1. Mn$_{2}$CuKBr$_{8}$ (space group No. 147): r2SCAN+U+rVV10 volume 28 Å³ per atom
2. LuBr$_{2}$Cl (space group No. 5): r2SCAN+rVV10 volume 31 Å³ per atom